{"formula": "RbPdHCl6", "sg": "P-1", "xc": "r²SCAN+rVV10", "ΔE_hull [meV per atom]": 58, "cohesive energy [eV/atom]": 2.71, "ρ [g/cm^3]": 2.98}
{"formula": "SrMgCdBr6", "sg": "P-31c", "xc": "r²SCAN+rVV10", "ΔE_hull [meV per atom]": 38, "cohesive energy [eV/atom]": 3.24, "ρ [g/cm^3]": 4.25}